Calculated properties

SnPd₆Te₂ (100) surface in I4mm, slab thickness = 4.0 Å
functional: PBEsol
work function: 4.76 eV

TaMg₂N₃ (010) surface in C2/m, slab thickness = 4.6 Å
functional: HISS+SOC
computed band gap: 0.67 eV

FePd4 in I4/m
functional: r2SCAN+SOC
net magnetic moment: 0.91 μB per atom

Ir3Ge in I4/mcm, (101) surface, 4.4 Å film
functional: TM
density of states within about 0.2 eV of the Fermi level: 1.008 states/eV per atom

SnGa₃La₄ in Pmm2, neutral Sn-site vacancy (VSn), 32-atom supercell, referenced to the pure elements
functional: PET-MAD-S 1.6 (machine-learned potential)
formation energy: 2.65 eV

HfNbN2 in Pbcm
functional: PBEsol
formation energy: -1.57 eV per atom

Mo2NiPd11Zn2 in I4/mmm
functional: BEEF-vdW
density of states within about 0.4 eV of the Fermi level: 0.696 states/eV per atom
energy of mixing from MoPd6Zn and MoNi6Zn in the P4/mmm structure: -2.141 meV/atom

Sn₃Co₂RuSc₃ (10-10) surface in P-62m, slab thickness = 12.8 Å
functional: BEEF-vdW
net magnetic moment: 0.02 μB per atom

Ti3InO in Cmcm, neutral Ti vacancy (14-fold site), 30-atom cell
functional: PBEsol
density of states within about 0.4 eV of the Fermi level: 0.732 states/eV per atom

In2PAs in P4/mmm, Sb substituting for As, 1 in 8
functional: BEEF-vdW
density of states within about 0.4 eV of the Fermi level: 0.534 states/eV per atom

infinite-layer SrCuO2 in P4/mmm, Sc substituting for Sr, 1 in 8
functional: AM05
density of states within about 0.4 eV of the Fermi level: 0.183 states/eV per atom

SnPtBaGe₂ in I4mm, Pd at the Pt position (PdPt), 1 of 5 replaced
functional: PBEsol
substitution energy: 0.27 eV

Pt₂Se₃Te in C2/m, two-dimensional structure, 1 monolayer
functional: rVV10
electron affinity: 4.51 eV

Cu₆SeS₃Cl₄ in R3
functional: r2SCAN
density: 3.979 g/cm³
mean distance to the nearest neighbour: 2.210 Å
lattice constant a: 11.84 Å
lattice constant c: 7.206 Å
mean distance from Se to its 3 nearest neighbours: 2.290 Å
mean distance from S to its 3 nearest neighbours: 2.155 Å

Ru5Rh7 in P2/m, Au substituting for Rh (next to 5 Rh and 7 Ru), 1 in 14
functional: r2SCAN
density of states within about 0.4 eV of the Fermi level: 1.043 states/eV per atom

VNb₃Sr₅O₁₅ in P3m1
functional: PBEsol
hole mass (harmonic mean over directions): 1.356 m_e

AgPt₃La₄ in Pmm2, Mg at the Ag position (MgAg), 1 of 4 replaced
functional: r2SCAN+D3(BJ)-ATM
density of states within about 0.4 eV of the Fermi level: 0.784 states/eV per atom

PdZrMg in P31m, neutral antisite Pd on the Mg sublattice (PdMg), 27-atom supercell, referenced to the pure elements
functional: r2SCAN
formation energy: -0.80 eV

BiIn₅Ag₂Ni₂ (11-20) surface in P3m1, slab thickness = 4.5 Å
functional: PBEsol
remark: doubtful
density of states within about 0.2 eV of the Fermi level: 0.539 states/eV per atom

RuKTeO₆ (11-20) surface in P312, slab thickness = 5.2 Å
functional: PBEsol
remark: not the ground state
ionization potential: 5.13 eV

La₆PS₅ in C2/m
functional: PBEsol
volume: 24.8 Å³ per atom

rutile (TiO₂)
functional: QSGW
computed band gap: 4.04 eV
expt.: band gap 3.03 eV (rutile, direct forbidden)

PtTi₃Se₆ in R-3, neutral Ti-site vacancy (VTi) (site 2 of 2), 30-atom supercell, referenced to the pure elements
functional: r2SCAN+SOC
remark: doubtful: it includes the strain energy of another functional's geometry
formation energy: 3.73 eV

Zr₂HfS₆ in P-31m, two-dimensional structure, 1 monolayer
functional: HSEsol
ionization potential: 7.06 eV